Cl/α-cristobalite SiO2(101) at a coverage of 4.9 nm⁻², etch step (*O)3SiCl + HCl(g) → (*O)2SiCl2 + *OH (HCl breaking the Si-O back bond), 1.63 nm² cell by HSE06-D3(BJ)//r2SCAN+rVV10 -> computed pre-reaction bandgap of the thin slab with surface states 7.76 eV, highest occupied level of the slab relative to the vacuum level before reaction -9.27 eV, E_LUMO (slab, before reaction, vs. vacuum) -1.51 eV, computed E_g of the thin slab at the TS, surface states included 6.40 eV, computed HOMO–LUMO gap of the thin slab with the reaction products adsorbed, including surface states 7.39 eV